BaTb2O4 (space group Pnma, #62) / r²SCAN / 1D u_rms(Ba) at 298 K 0.080 Å / 1D u_rms(Tb) at 298 K 0.066 Å / 1D u_rms(O) at 298 K 0.082 Å
Sr2CuO2Br2 (space group I4/mmm, #139) / r2SCAN+rVV10 / 1D u_rms(Sr) at 298 K 0.089 Å / 1D u_rms(Cu) at 298 K 0.079 Å / 1D u_rms(O) at 298 K 0.091 Å / 1D u_rms(Br) at 298 K 0.103 Å
CaNi2Si2 (space group I4/mmm, #139) / r²SCAN / 1D u_rms(Ca) at 298 K 0.079 Å / 1D u_rms(Ni) at 298 K 0.080 Å / 1D u_rms(Si) at 298 K 0.078 Å
Mn3Al2Si3O12 (space group Ia-3d) / r2SCAN+U / 1D u_rms(Mn) at 298 K 0.084 Å / 1D u_rms(Al) at 298 K 0.059 Å / 1D u_rms(Si) at 298 K 0.055 Å / 1D u_rms(O) at 298 K 0.070 Å
PdSO4 (space group P42/m, #84) / r²SCAN / 1D u_rms(Pd) at 298 K 0.091 Å / 1D u_rms(S) at 298 K 0.090 Å / 1D u_rms(O) at 298 K 0.110 Å
orthorhombic Pt3Si / r²SCAN / 1D u_rms(Pt) at 298 K 0.082 Å / 1D u_rms(Si) at 298 K 0.086 Å
Ho3Cu3Sb4 (space group I-43d) / r²SCAN / 1D u_rms(Ho) at 298 K 0.088 Å / 1D u_rms(Cu) at 298 K 0.087 Å / 1D u_rms(Sb) at 298 K 0.075 Å
NiScON (space group P4/mmm) / r²SCAN / 1D u_rms(Ni) at 298 K 0.070 Å / 1D u_rms(Sc) at 298 K 0.058 Å / 1D u_rms(O) at 298 K 0.075 Å / 1D u_rms(N) at 298 K 0.063 Å